Computed values

Nb2Se3S3 (space group Pm) by rev-vdW-DF2 -> magnetic moment 0.00 μ_B/atom
orthorhombic PdS2 by r²SCAN, of the electrons alone, at long wavelengths -> refractive index n 3.343, Δn 1.467